## NEt3 adsorbed on amorphous SiO2 with 2.1 OSiMe3 and 2.1 OH per nm², coverage 0.69 per nm², intact
rev-vdW-DF2//r2SCAN+rVV10 results
remark: not checked against measurements; one small patch, and a learned potential made the glass; the surface is metastable, as it has a lower form
E<sub>ads</sub> (negative for stable adsorption): -0.53 eV